Computed values

* CaIr on top of a-ZrO2: r2SCAN (remark: a learned potential made the glass) work function of the parted electrode 2.76 eV, unrelaxed work of separation 3.01 J/m²
* Mo3Nb on amorphous ZrO2: r2SCAN (remark: a learned potential made the glass) work function of the parted electrode 3.98 eV, unrelaxed work of separation 3.03 J/m²
* Zr3Pt on top of a-HfSiO4: r2SCAN (remark: a learned potential made the glass) work function of the parted electrode 3.31 eV, unrelaxed work of separation 2.41 J/m²
* Ti3Y on amorphous Al2O3: r2SCAN (remark: a learned potential made the glass) work function of the parted electrode 2.95 eV, unrelaxed work of separation 4.07 J/m²
* Pt3Si on top of a-Al2O3: r2SCAN (remark: a learned potential made the glass) work function of the parted electrode 5.14 eV, unrelaxed work of separation 1.32 J/m²
* Ta3Bi on top of a-HfO2: r2SCAN (remark: a learned potential made the glass) work function of the parted electrode 4.03 eV, unrelaxed work of separation 1.02 J/m²
* RhSi on top of a-HfO2: r2SCAN (remark: a learned potential made the glass) work function of the parted electrode 4.71 eV, unrelaxed work of separation 1.39 J/m²
* AuSi3 on amorphous ZrO2: r2SCAN (remark: a learned potential made the glass) work function of the parted electrode 4.79 eV, unrelaxed work of separation 2.11 J/m²
* Ir3Mg on top of a-ZrO2: r2SCAN (remark: a learned potential made the glass) work function of the parted electrode 3.63 eV, unrelaxed work of separation 2.70 J/m²
* Ga3Al on top of a-ZrO2: r2SCAN (remark: a learned potential made the glass) work function of the parted electrode 4.12 eV, unrelaxed work of separation 1.35 J/m²
* La3Si on amorphous ZrO2: r2SCAN (remark: a learned potential made the glass) work function of the parted electrode 2.72 eV
* Mo3Sc on amorphous ZrO2: r2SCAN (remark: a learned potential made the glass) work function of the parted electrode 3.29 eV, unrelaxed work of separation 3.71 J/m²
* Ni on amorphous HfO2: r2SCAN (remark: a learned potential made the glass) work function of the parted electrode 4.34 eV, unrelaxed work of separation 2.05 J/m²
* Bi3Ni on top of a-HfO2: r2SCAN (remark: a learned potential made the glass) work function of the parted electrode 4.05 eV, unrelaxed work of separation 0.163 J/m²
* Ta3Ba on top of a-ZrO2: r2SCAN (remark: a learned potential made the glass) work function of the parted electrode 2.42 eV, unrelaxed work of separation 2.07 J/m²
* AuCr on top of a-Al2O3: r2SCAN (remark: a learned potential made the glass) work function of the parted electrode 4.47 eV, unrelaxed work of separation 1.06 J/m²
* WZr on top of a-HfO2: r2SCAN (remark: a learned potential made the glass) work function of the parted electrode 3.35 eV, unrelaxed work of separation 3.03 J/m²
* Ta3Cr on top of a-ZrO2: r2SCAN (remark: a learned potential made the glass) work function of the parted electrode 3.98 eV, unrelaxed work of separation 3.50 J/m²
* Sr on amorphous HfO2: r2SCAN (remark: a learned potential made the glass) work function of the parted electrode 2.54 eV
* TaZn on top of a-Al2O3: r2SCAN (remark: a learned potential made the glass) work function of the parted electrode 4.04 eV, unrelaxed work of separation 1.15 J/m²
* HfPd on top of a-HfO2: r2SCAN (remark: a learned potential made the glass) work function of the parted electrode 3.70 eV, unrelaxed work of separation 2.97 J/m²
* In3Zn on top of a-HfO2: r2SCAN (remark: a learned potential made the glass) work function of the parted electrode 3.96 eV, unrelaxed work of separation 0.529 J/m²
* Pd on top of a-HfO2: r2SCAN (remark: a learned potential made the glass) work function of the parted electrode 4.92 eV, unrelaxed work of separation 1.27 J/m²
* RhTa on top of a-HfO2: r2SCAN (remark: a learned potential made the glass) work function of the parted electrode 4.20 eV, unrelaxed work of separation 2.83 J/m²